Simulation summary

Q: What does HSEsol give for In$_{2}$Cu$_{2}$Sr (space group I4/mmm, no. 139) (cell parameters taken from SrIr$_{2}$In$_{2}$)?
A: The density of states within about 0.2 eV of the Fermi level is 0.396 states/eV per atom.

Q: What does r2SCAN+D3(BJ)+SOC give for Nb$_{2}$TaC$_{2}$ (space group R$\bar{3}$m, no. 166)?
A: The density of states within about 0.2 eV of the Fermi level is 0.330 states/eV per atom.

Task: estimate the DFT-HSE06 result for IrMo$_{2}$Ti (space group F$\bar{4}$3m, no. 216) (cell parameters taken from TiMo$_{2}$Al).
Answer: density of states within about 0.2 eV of the Fermi level 0.580 states/eV per atom and mean Fermi velocity 3.839 10⁵ m/s

Q: What does revTPSS give for NiRhNb (space group I4mm, no. 107) (cell parameters taken from NbRhAu)?
A: The density of states within about 0.2 eV of the Fermi level is 0.677 states/eV per atom and the mean Fermi velocity is 2.976 10⁵ m/s.

Q: What does DFT-PBEsol give for GaZnAl$_{4}$ (space group P4/mmm, no. 123) (remark: doubtful)?
A: The density of states within about 0.2 eV of the Fermi level is 0.380 states/eV per atom.

Q: What does DFT-r2SCAN give for BaSrZn$_{2}$SiGa (space group P3m1, no. 156) (cell parameters taken from BaSrZn$_{2}$SiSn)?
A: The density of states within about 0.2 eV of the Fermi level is 0.628 states/eV per atom, the resistivity times mean free path, ρλ (mean over directions) is 24.32 10⁻¹⁶ Ω m² and the resistivity times mean free path, ρλ (in the basal plane) is 18.82 10⁻¹⁶ Ω m².

Q: What does MVS give for Nb2MoPt (space group Fm-3m)?
A: The density of states within about 0.2 eV of the Fermi level is 1.236 states/eV per atom and the mean Fermi velocity is 3.467 10⁵ m/s.

Q: What does DFT-HSE06 give for HfZr3Pd2 (space group P4mm)?
A: The density of states within about 0.2 eV of the Fermi level is 0.525 states/eV per atom.